DFT results

At the r2SCAN with spin–orbit coupling level, CB electrons in Mg2InVN4 (space group Pmn21) shows a Seebeck coefficient S at T = 900 K and doping concentration 1e+18 cm⁻³ of -836 μV/K, a Seebeck coefficient S at T = 900 K and doping concentration 1e+19 cm⁻³ of -637 μV/K, a Seebeck coefficient S at T = 900 K and doping concentration 1e+20 cm⁻³ of -439 μV/K and a Seebeck coefficient S at T = 900 K and doping concentration 1e+21 cm⁻³ of -239 μV/K.
At the r2SCAN with spin–orbit coupling level, CB electrons in NaSr3TaO6 (space group R-3c) shows a Seebeck coefficient S at T = 900 K and doping concentration 1e+18 cm⁻³ of -748 μV/K, a Seebeck coefficient S at T = 900 K and doping concentration 1e+19 cm⁻³ of -550 μV/K, a Seebeck coefficient S at T = 900 K and doping concentration 1e+20 cm⁻³ of -352 μV/K and a Seebeck coefficient S at T = 900 K and doping concentration 1e+21 cm⁻³ of -154 μV/K.
According to HSE06 with spin–orbit coupling, CB electrons in Hf3SiO8 (space group I-42m) has a Seebeck coefficient S at T = 900 K and doping concentration 1e+18 cm⁻³ of -812 μV/K, a Seebeck coefficient S at T = 900 K and doping concentration 1e+19 cm⁻³ of -614 μV/K, a Seebeck coefficient S at T = 900 K and doping concentration 1e+20 cm⁻³ of -416 μV/K and a Seebeck coefficient S at T = 900 K and doping concentration 1e+21 cm⁻³ of -225 μV/K.
According to HSE06 with spin–orbit coupling, mobile holes (h⁺) in BaAgInSe3 (space group P21/m) has a Seebeck coefficient S at T = 900 K and doping concentration 1e+18 cm⁻³ of 645 μV/K, a Seebeck coefficient S at T = 900 K and doping concentration 1e+19 cm⁻³ of 448 μV/K, a Seebeck coefficient S at T = 900 K and doping concentration 1e+20 cm⁻³ of 252 μV/K and a Seebeck coefficient S at T = 900 K and doping concentration 1e+21 cm⁻³ of 68 μV/K.
According to r2SCAN with spin–orbit coupling, holes in GaPO4 (space group C2221) (remark: The holes are so heavy that they may hop rather than move in bands, which the calculation assumes) has a Seebeck coefficient S at T = 900 K and doping concentration 1e+18 cm⁻³ of 870 μV/K, a Seebeck coefficient S at T = 900 K and doping concentration 1e+19 cm⁻³ of 672 μV/K, a Seebeck coefficient S at T = 900 K and doping concentration 1e+20 cm⁻³ of 474 μV/K and a Seebeck coefficient S at T = 900 K and doping concentration 1e+21 cm⁻³ of 275 μV/K.
At the HSE06 with spin–orbit coupling level, CB electrons in SnGe4O9 (space group C2) shows a Seebeck coefficient S at T = 900 K and doping concentration 1e+18 cm⁻³ of -778 μV/K, a Seebeck coefficient S at T = 900 K and doping concentration 1e+19 cm⁻³ of -580 μV/K, a Seebeck coefficient S at T = 900 K and doping concentration 1e+20 cm⁻³ of -382 μV/K and a Seebeck coefficient S at T = 900 K and doping concentration 1e+21 cm⁻³ of -187 μV/K.
At the HSE06 with spin–orbit coupling level, mobile holes (h⁺) in Zr2NiAs2 (space group P63/mmc) shows a Seebeck coefficient S at T = 900 K and doping concentration 1e+18 cm⁻³ of -32 μV/K, a Seebeck coefficient S at T = 900 K and doping concentration 1e+19 cm⁻³ of -32 μV/K, a Seebeck coefficient S at T = 900 K and doping concentration 1e+20 cm⁻³ of -30 μV/K and a Seebeck coefficient S at T = 900 K and doping concentration 1e+21 cm⁻³ of -4 μV/K.
At the r2SCAN with spin–orbit coupling level, mobile holes (h⁺) in CuNbS3 (space group Pnma) (remark: The undoped crystal's own electrons and holes change the coefficient by 10 μV/K or more up to 10¹⁹ per cm³ at 600 K and up to 10²⁰ at 900 K, and the second set's often at heavier doping and lower temperature too. Those values hang on the gap, and on giving electrons and holes the same relaxation time. r2SCAN usually makes a gap too narrow. HSE06 gives these bands a gap of 1.01 eV) shows a Seebeck coefficient S at T = 900 K and doping concentration 1e+18 cm⁻³ of 64 μV/K, a Seebeck coefficient S at T = 900 K and doping concentration 1e+19 cm⁻³ of 129 μV/K, a Seebeck coefficient S at T = 900 K and doping concentration 1e+20 cm⁻³ of 307 μV/K and a Seebeck coefficient S at T = 900 K and doping concentration 1e+21 cm⁻³ of 165 μV/K.